formula & space group & system & theory & remark & result \\
\hline
hexagonal W$_3$MoSe$_8$ (tungsten molybdenum selenide) & P$\bar{6}$m2, hexagonal & +1.2% biaxial strain in the (0001) plane & r²SCAN+rVV10 & without LO-TO splitting & maximum zone-center phonon frequency (no LO-TO splitting) 351 cm^-1 \\
rhombohedral AuScS$_2$ (gold scandium sulfide) & R$\bar{3}$m, rhombohedral & - & SG4 & - & formation energy per atom -1.13 eV/atom \\
trigonal Al$_6$AsN$_5$ & P31m, trigonal & - & PBEsol & - & Hill-averaged shear modulus G$_H$ 93.14 GPa; modulus of elasticity (Hill average) 235.4 GPa; ω$_{max}$(Γ) of the simulation cell 711.6 cm^-1; alloy formation enthalpy from the P63mc parent compounds AlN and AlAs 153.0 meV atom⁻¹; Poisson's ratio (Hill) 0.264; longitudinal sound speed in the polycrystalline material 9.033 km/s \\
tetragonal Ag$_2$MgZnAs$_2$ (silver magnesium zinc arsenide) & P$\bar{4}$m2, tetragonal & - & GAM & - & D(E) averaged from about 0.2 eV below to about 0.2 eV above E$_F$ 0.102 states/eV per atom \\
ZrPtPdZn & Imm2 & - & HSEsol & - & min. optical phonon freq. at Γ (imag. as negative) 86.47 cm^-1 \\
monoclinic MgZnPb$_2$Br$_8$ (magnesium zinc lead bromide) & C2/m, monoclinic & - & OFR2 & doubtful: it includes the strain energy of another functional's geometry & formation energy per atom -1.24 eV/atom \\
orthorhombic CaTi$_2$N$_3$ (calcium titanium nitride) & Immm, orthorhombic & - & r²SCAN+SOC & - & formation energy per atom -1.72 eV/atom \\
orthorhombic intermetallic NbRu$_5$ & Cmmm, orthorhombic & - & SevenNet-l3i5 (machine-learned potential) & - & incompressibility 278 GPa \\
orthorhombic Al$_2$InBAs$_4$ & Amm2, orthorhombic & - & HSE06 & - & calculated direct gap E$_g$,dir 0.639 eV; reciprocal of the direction-averaged inverse hole effective mass 0.192 mₑ \\
cubic MgSc$_3$N (magnesium scandium nitride) & Pm$\bar{3}$m, cubic & - & r²SCAN+SOC & - & D(E) averaged from about 0.2 eV below to about 0.2 eV above E$_F$ 0.915 states/eV per atom \\
trigonal Lu$_5$YO$_9$ (lutetium yttrium oxide) & P3m1, trigonal & - & r²SCAN & - & formation energy per atom -3.79 eV/atom \\
LaAg3In2 & Cmmm & - & PET-MAD-S 1.6 (machine-learned potential) & - & V/N 22.3 Å3/atom \\
cubic iron monoaluminide & Pm$\bar{3}$m, cubic & - & PBEsol & - & magnetization M 0.36 μB per atom \\
HfCu3S4 & I-42m & - & r²SCAN+SOC & - & D(E) averaged from about 0.2 eV below to about 0.2 eV above E$_F$ 1.039 states/eV per atom \\
hexagonal La$_2$CSe & P6$_3$/mmc, hexagonal & - & mBEEF & - & electron effective mass m* 0.36 mₑ \\
SrPd2GeP & I4mm & - & AM05 & - & D(E) averaged from about 0.2 eV below to about 0.2 eV above E$_F$ 0.453 states/eV per atom \\